| Formula | Space group | System | Method | Remark | Result |
|---|---|---|---|---|---|
| SnS<sub>2</sub> | Fd-3m | Nb-for-Sn substitution, at the chemical potential limit most favorable to the defect | r²SCAN with HSE06 band edges | further charges may be stable | formation energy with the Fermi level at midgap 0.70 eV |
| Li<sub>8</sub>PtO<sub>6</sub> (2-1-13) | R-3 | outermost layer Li, subsurface Li, Li and O, from the bulk band edges | r2SCAN | - | CBM depth below vacuum 1.4 eV |